| formula | space group | case | functional | remark | result |
|---|---|---|---|---|---|
| Mo3Co2PtAl2 | Pm | neutral Al-on-Pt antisite, 32-atom cell | DFT-r2SCAN | doubtful: the cell isn't fully relaxed | density of states within about 0.4 eV of the Fermi energy 0.705 states/eV per atom; spin polarisation of the electronic states near the Fermi level -18.89 %; M_tot per cell 14.43 μ_B; maximum spin magnetic moment on a single atom 1.879 μ_B |
| Sn5Ge2Si3 | Imm2 | neutral V_Ge center (site 1 of 2), periodic cell with 30 atoms | DFT-HSE06 | - | density of states within about 0.4 eV of the Fermi energy 0.147 states/eV per atom |
| anti-CdI2-type Ti2O | P-3m1 | Ag_Ti center, 1-in-18 replacement | DFT-PBEsol | - | density of states within about 0.4 eV of the Fermi energy 0.524 states/eV per atom |
| Ta2NbSi2 | P4/mbm | - | rSCAN | - | density of states within about 0.4 eV of the Fermi energy 0.528 states/eV per atom |
| Pt2CoAl3 | P4/mmm | - | DFT-PBEsol | - | density of states within about 0.4 eV of the Fermi energy 0.450 states/eV per atom |
| Hf2V3Fe | R-3m | - | DFT-PBEsol | - | density of states within about 0.4 eV of the Fermi energy 1.017 states/eV per atom |
| Pt2Si3 | P63/mmc | W substituting for Si (4-fold site), 1 in 18 | DFT-r2SCAN | - | density of states within about 0.4 eV of the Fermi energy 0.293 states/eV per atom |
| hexagonal Ta2N | P-31m | - | rev-vdW-DF2 | - | density of states within about 0.4 eV of the Fermi energy 0.384 states/eV per atom |
| Pd4CoNi3Ge4 | I-42m | - | DFT-PBEsol | - | density of states within about 0.4 eV of the Fermi energy 0.296 states/eV per atom; ΔE_mix vs. P4/nmm PdNiGe and P4/nmm PdCoGe -17.64 meV per atom |
| Ti7Al | Fm-3m | - | AM05 | - | density of states within about 0.4 eV of the Fermi energy 1.519 states/eV per atom |
| Ca3Au4Sn | R-3m | Cu_Au center (14-fold site), 1-in-16 replacement | DFT (LDA) | - | density of states within about 0.4 eV of the Fermi energy 0.400 states/eV per atom |
| Sr5Si2As | I4/mcm | neutral V_Si center, periodic cell with 32 atoms | DFT (LDA) | - | density of states within about 0.4 eV of the Fermi energy 0.451 states/eV per atom |